hybrid DFT (HSE06) run on a-Ge–As–Te–Se (19 at.% Ge, 27 at.% As, 44.3 at.% Te and 9.7 at.% Se) (remark: a learned potential made the glass) finished: theoretical bandgap without tail states = 1.47 eV
r2SCAN+rVV10 run on a-Ag–Ge–Te (21 at.% Ag, 39 at.% Ge and 40 at.% Te) (remark: a learned potential made the glass) finished: gravimetric density = 6.258 g/cm³, Young modulus = 39.0 GPa, average CN = 4.14, bond length (mean) = 2.743 angstrom, energy of formation ΔEf = 0.0602 eV/atom
r2SCAN with HSE06's shift run on amorphous In73Zn27 oxide (remark: a learned potential made the glass) finished: n (λ = 633 nm) = 2.158
hybrid DFT (HSE06) run on a-Ge–As–Se–S (5 at.% Ge, 12 at.% As, 56.4 at.% Se and 26.6 at.% S) (remark: a learned potential made the glass) finished: theoretical bandgap without tail states = 2.38 eV
DFT (r2SCAN) run on amorphous Al66Lu20Y14 oxide (remark: a learned potential made the glass) finished: static dielectric constant = 11.6
DFT (r2SCAN) run on a-TaTiGeSiOx (Ta:Ti:Ge:Si = 45:28:18:9) (remark: a learned potential made the glass) finished: static dielectric constant = 16.1
r2SCAN with HSE06's shift run on a-Sn–Ge–Se (15 at.% Sn, 21 at.% Ge and 64 at.% Se) (remark: a learned potential made the glass) finished: n (λ = 1550 nm) = 2.753
r2SCAN+rVV10 run on amorphous Si56B25Ge10Li9 oxide (remark: a learned potential made the glass) finished: gravimetric density = 2.347 g/cm³, Young modulus = 50.5 GPa, ⟨CN_cation⟩ = 3.76, bond length (mean) = 1.613 angstrom, energy of formation ΔEf = -2.70 eV/atom
r2SCAN with HSE06's shift run on amorphous Hf63Zr30Mg7 oxide (remark: a learned potential made the glass) finished: theoretical Tauc band gap = 5.37 eV, n (λ = 633 nm) = 2.093
r2SCAN+rVV10 run on a-Ge–Sb–Se (17 at.% Ge, 45 at.% Sb and 38 at.% Se) (remark: a learned potential made the glass) finished: gravimetric density = 5.417 g/cm³, Young modulus = 27.3 GPa, average CN = 2.88, bond length (mean) = 2.669 angstrom, energy of formation ΔEf = -0.0552 eV/atom
r2SCAN+rVV10 run on amorphous tin hafnium zirconium oxide (Hf/(Sn+Hf+Zr) = 0.27, Zr/(Sn+Hf+Zr) = 0.12) (remark: a learned potential made the glass) finished: gravimetric density = 7.071 g/cm³, Young modulus = 125 GPa, ⟨CN_cation⟩ = 6.03, bond length (mean) = 2.087 angstrom, energy of formation ΔEf = -2.48 eV/atom
r2SCAN with HSE06's shift run on a-Si-B-O-N (cation ratio Si:B = 77:23, N/(N+O) = 0.45) (remark: a learned potential made the glass) finished: theoretical Tauc band gap = 5.12 eV, n (λ = 633 nm) = 1.721
r2SCAN+rVV10 run on amorphous Hf51Si49 oxide (remark: a learned potential made the glass) finished: gravimetric density = 5.646 g/cm³, Young modulus = 93.4 GPa, ⟨CN_cation⟩ = 5.01, bond length (mean) = 1.904 angstrom, energy of formation ΔEf = -3.29 eV/atom
r2SCAN+rVV10 run on a-C:H (6 at.% H, 3.367 g/cm3) (remark: a learned potential made the glass) finished: Young modulus = 908 GPa, average CN = 3.87, bond length (mean) = 1.512 angstrom, energy of formation ΔEf = 0.587 eV/atom, pressure = 27 GPa
r2SCAN+D3 run on a-Si–Sb–Te (15 at.% Si, 18 at.% Sb and 67 at.% Te) (remark: a learned potential made the glass) finished: per-atom formation energy = 0.0127 eV/atom
r2SCAN with HSE06's shift run on a-Ge–Se–S (34 at.% Ge, 23 at.% Se and 43 at.% S) (remark: a learned potential made the glass; this method failed a lab check: Tauc gap, between like materials) finished: theoretical Tauc band gap = 1.91 eV
r2SCAN+rVV10 run on a-Sb–Se (5 at.% Sb and 95 at.% Se) (remark: a learned potential made the glass) finished: gravimetric density = 4.295 g/cm³, Young modulus = 11.7 GPa, average CN = 2.07, bond length (mean) = 2.402 angstrom, energy of formation ΔEf = 0.0658 eV/atom
DFT (r2SCAN) run on a-Si-Y-Al-O-N (cation ratio Si:Y:Al = 57:29:14, N/(N+O) = 0.38) (remark: a learned potential made the glass) finished: theoretical bandgap energy with band tails included = 3.54 eV
r2SCAN+rVV10 run on amorphous Ge59Bi30Ti11 oxide (remark: a learned potential made the glass) finished: gravimetric density = 5.611 g/cm³, Young modulus = 59.7 GPa, ⟨CN_cation⟩ = 4.84, bond length (mean) = 1.993 angstrom, energy of formation ΔEf = -1.82 eV/atom
r2SCAN+rVV10 run on amorphous yttrium aluminum oxide (Al/(Y+Al) = 0.39) (remark: a learned potential made the glass) finished: gravimetric density = 4.509 g/cm³, Young modulus = 125 GPa, ⟨CN_cation⟩ = 5.64, bond length (mean) = 2.151 angstrom, energy of formation ΔEf = -3.61 eV/atom
r2SCAN with HSE06's shift run on a-HfAlZrLuOx (Hf:Al:Zr:Lu = 38:29:25:8) (remark: a learned potential made the glass) finished: theoretical Tauc band gap = 5.40 eV, n (λ = 633 nm) = 2.017
r2SCAN+rVV10 run on amorphous As37Se34Te29 (remark: a learned potential made the glass) finished: gravimetric density = 4.904 g/cm³, Young modulus = 17.1 GPa, average CN = 2.39, bond length (mean) = 2.534 angstrom, energy of formation ΔEf = 0.0303 eV/atom
r2SCAN with HSE06's shift run on amorphous Zr-doped HfO2 (10 cation % Zr) (remark: a learned potential made the glass) finished: theoretical Tauc band gap = 5.28 eV, n (λ = 633 nm) = 2.115
r2SCAN+rVV10 run on amorphous hafnium silicon oxide (Si/(Hf+Si) = 0.26) (remark: a learned potential made the glass) finished: gravimetric density = 7.425 g/cm³, Young modulus = 124 GPa, ⟨CN_cation⟩ = 5.72, bond length (mean) = 2.012 angstrom, energy of formation ΔEf = -3.50 eV/atom